Computed values

r2SCAN+rVV10//rev-vdW-DF2 gives PF₂ on Al/Ir-terminated IrAl(110) (remark: the same calculation in rev-vdW-DF2 missed its lab check) an E_f [HF(g)/PH₃(g)/H₂(g) reference] of -3.25 eV. PBE0-D3(BJ) predicts that the gas-phase reaction SiH(NMe2)3 → Si(NMe2)2 + HNMe2 (remark: not checked against measurements) has a reaction enthalpy at 298 K of 198.4 kJ mol⁻¹ and an entropy of reaction, ΔS_rxn (T = 298 K, P = 1 bar) of 172 J/(mol K). r2SCAN+rVV10//rev-vdW-DF2 gives the reaction NH2N* → NH2* + N* on Ru(10-11) (remark: not checked against measurements) a reaction energy with each species adsorbed separately of -1.92 eV. PBE0-D3(BJ)//ωB97X-D3(BJ) predicts that the gas-phase dissociative electron attachment e⁻ + Ru(PhEt)(chd) → Ru(PhEt)⁻ + chd (PhEt: ethylbenzene, chd: 1,3-cyclohexadiene) (remark: not checked against measurements) has a 0 K thermochemical limit for the reaction of 3.14 eV. rev-vdW-DF2//r2SCAN+rVV10 gives aniline adsorbed on amorphous SiO2 with 4.1 F per nm² (1.45 nm² cell) (remark: not checked against measurements; one patch of a glass that a learned potential made; the slab has a lower form) an adsorption energy for molecular (undissociated) adsorption, negative if favourable of -0.59 eV. r2SCAN+rVV10 predicts that atomic O adsorbed on GaN(10-10), with one OH on each top Ga and one H on each top N (coverage 1.01 per nm²) (remark: a bond of the surface opens) has a net charge of the adsorbed species by Bader partitioning of -0.80 e, an adsorption-induced change in vacuum level, ΔE_vac of 0.19 eV and an absolute value of the Hirshfeld magnetic moment on the adsorbate of 0.00 Bohr magnetons. harmonic transition-state theory on r2SCAN+rVV10//rev-vdW-DF2 predicts that the elementary step SiHOCH₃* + * → CH₃O* + SiH* on Si-terminated TaSi₂(101̄2) (remark: the same calculation in rev-vdW-DF2 missed its lab check on barriers) has a log10 of the backward rate constant in site⁻¹ s⁻¹ at 300 °C and unit coverages of 7.7. HSE06 on r2SCAN geometries predicts that the four-layer cubic inclusion on (0001) in hexagonal BN (space group P6₃mc) (two-interface total) (remark: not checked against measurements) has a planar fault energy of -455 mJ/m². DFT (PBEsol) gives SrTiO₃ (perovskite, 8 f.u. cell, 1 Ge in place of Ti) (stress-free, space group R3, pseudocubic axes a ≤ b ≤ c) (remark: not checked against measurements; its symmetry isn't settled) an a of 3.879 Å, a lattice constant b of 3.879 Å, a c of 3.879 Å, a V/Z of 58.36 Å^3, an average cation–anion–cation bond angle between linked octahedra of 172.4 deg and a largest departure of a unit-cell angle from 90° of 0.1 deg. CCSD(T) with measured sublimation enthalpies and rev-vdW-DF2's formation energy of the solid gives the reaction Ti(N(CH3)2)4(g) + 3 Al(CH3)3(g) → Al3Ti(s) + 4 CH3NCH2(g) + 5/2 C2H6(g) + 4 CH4(g) a reaction enthalpy ΔH at T = 298 K of 0.79 eV. transition-state theory on r2SCAN+rVV10 predicts that the reaction Hf(NMe2)4 → Hf(NMe2)3* + NMe2* (Hf(NMe2)4 = tetrakis(dimethylamido)hafnium) at a full inhibitor layer of acetic acid (bound by AcOH → C2H3O* + O* + ½ H2; 3.9 per nm²) on Mo(110) (clean surface) (cell footprint 1.54 nm², gas pressure set to 10 Pa) (remark: not checked against measurements; an unconfirmed saddle; with estimated vibrations) has an Arrhenius activation energy Ea with the adsorbed state as initial state, T = 250 °C of 0.50 eV, a log10 of the forward prefactor in s⁻¹ at 250 °C, with the adsorbed state as the initial state of 9.0, a log10 k_fwd (k_fwd in s⁻¹, adsorbed reactant) at 250 °C of 4.2, a log kb (base 10, backward reaction, s⁻¹) at 250 °C of -0.2 and a log10 of forward reaction events per site per second at 250 °C, disregarding the reverse reaction of -2.9. r2SCAN with semicore states gives an O atom (bonded to 1 In and 2 Ga at 1.83 to 2.10 Å) (the higher in coupling of 2 such) in low-density a-InGaZnO₄ (ρ = 4.75 g/cm³) (non-defective cell, melt-quench realization 6) (remark: such values missed their lab check; a learned potential made the glass) an electric quadrupole coupling constant C_Q of the O-17 nucleus of 5.37 MHz. HSE06 ΔSCF on r2SCAN geometries predicts that Si on Ga's site next to a vacancy of Ga in zinc-blende GaAs (space group F-43m) (charge -2, atom: As with 3 Ga at 2.42 Å, 2.2 Å from the defect) (remark: such values missed their lab check; one k-point can split like atoms by about 0.3 eV) has an As 3d XPS chemical shift relative to the defect-free host of -1.18 eV. r2SCAN+rVV10 gives the reaction Si-O + H2O → Si-OH + H-O of one molecule with one Si-O bond in Si₂N₂O in non-crystalline form (at one 1.67 Å bond picked for a low product, with the attacked Si bonded to 2 O and 2 N, and the leaving O to 2 Si at an angle of 89° to the bond, before the molecule comes) (remark: a learned potential made the glass) a Bader charge on the attacked Si atom of 3.14 e and a net atomic charge of the leaving O from Bader analysis of -1.63 e. r2SCAN meta-GGA gives a ruthenium atom occupying a silicon lattice site (Ru_Si) in orthorhombic TiSi₂ (space group Fddd) a net Bader charge of ruthenium of -0.93 e, a μ(Ru) of 0.0 Bohr magnetons, a relaxation volume of 3.3 Å^3, a nearest Ru–Ti separation of 2.54 Å and a nearest Ru–Si separation of 2.55 Å. ωB97M-V//ωB97X-D3(BJ) predicts that gaseous MgI(NH2) (name: amidoiodomagnesium) (remark: not checked against measurements) has an IP_vert of 9.07 eV, an ionization energy (adiabatic) of 8.83 eV, an E(neutral) − E(anion) with both at the neutral equilibrium geometry of 0.14 eV, an adiabatic electron affinity (EA_a) of 0.66 eV and an anion vertical detachment energy of 1.36 eV. optB88-vdW on rev-vdW-DF2 geometries gives an ordered monolayer of the carboxylic acid C12H24O3 (R-COOH → RCOO* + H*, R = 11-hydroxyundecyl, H* on a surface anion) on unfunctionalized Cu₂O(111) (packing density 4.84 molecules/nm², 3 per supercell) (remark: not checked against measurements; a non-stoichiometric surface may be more stable; not every molecule is bonded to the surface; protons moved, so the layer isn't quite the equation's product; includes a rearrangement of the surface) a reaction energy per molecule relative to the uncoated surface and gas-phase molecules (negative = favorable) of -2.75 eV. HSE06 at r2SCAN's lattice gives a defect pair of a tin atom occupying a hafnium lattice site and an oxygen interstitial (Sn_Hf–Oᵢ) in baddeleyite-type HfO₂ (charge state 0, 3-fold coordinated O site, C1 symmetry) an O-O bond distance at the defect site of 1.452 Å. rev-vdW-DF2 predicts that solid Cu(C13H25N2)(C8H18Si2) (C13H25N2 has SMILES CC(=CC(C)=NCC(C)C)[N-]CC(C)C, C8H18Si2 has SMILES C[Si](C)(C)C#C[Si](C)(C)C) (molecular crystal, space group P-1, 2 formula units per primitive cell) (remark: this method missed its lab check on differences between like compounds; probably too high, as the crystal has no thermal expansion or disorder; a very soft mode may overstate the entropy and pressure) has a solid-to-vapor entropy change at 1 bar and 298 K of 273 J/(mol K). r2SCAN + transition-state theory with a kT/h prefactor predicts that a Si dangling bond (backed by two Si and one O) near the interface of HfO2/SiO2 on Si(001) (0.6 Å into the Si from interface 1, the upper (001) face of Si against SiO2, total charge 0, reaction: Si-H → H in one of that atom's back bonds) (remark: one path at one site in one model; the same calculation in HSE06 missed its lab check) has a log10 of the ZPE-corrected forward rate constant in s⁻¹ at 125 °C of -13.5 and a log10 of the ZPE-corrected forward rate constant in s⁻¹ at 400 °C of -2.5. rev-vdW-DF2 predicts that CH₃CCH* → CH₃CC* + H* on the N-terminated ε-TaN(101̄1) surface has a r(C···H) of the scissile bond in the transition structure of 1.87 Å, a rigid-slab imaginary frequency at the first-order saddle point, given as a positive number of 818 cm-1, a net Bader charge of the adsorbate at the transition state of -1.42 e and a zero-point energy contribution to the forward activation barrier of -0.14 eV. PBE0-D3(BJ)/SMD//B3LYP-D4 gives hydrolytic cleavage of the indium–arsenic bond of the InAs model compound InCl₂(H₂O)-AsH₂ by H₃O⁺ in aqueous acid (3 more waters included explicitly, 1 mol dm⁻³ etchant, proceeds by hydrolysis) (remark: this method missed its lab check; the vibrations don't confirm a saddle; includes the metal's uptake of water; the metal may hold too few waters) a Gibbs energy at 25 °C of the second transition state, where the indium–arsenic bond breaks, referenced to infinitely separated reactants of 53.4 kJ mol⁻¹. RPBE//r2SCAN+rVV10 gives the reaction C6H13S* → C6H13* + S* at a full inhibitor layer of hexanethiol (bound by HexSH → C6H13S* + ½ H2; 6.1 per nm²) on Cu(111) (clean surface) (1.48 nm² of surface per supercell) (remark: r2SCAN+rVV10 missed its lab check on layers' densities and losses; the products may lie far above their lowest places) a reaction energy excluding product desorption of 1.48 eV. r2SCAN+rVV10//rev-vdW-DF2 predicts that CH₃CNHCH₃ on Ni/Si-terminated NiSi(111) (remark: the same calculation in rev-vdW-DF2 missed its lab check) has an E_f [CH₄(g)/NH₃(g)/H₂(g) reference] of 1.75 eV.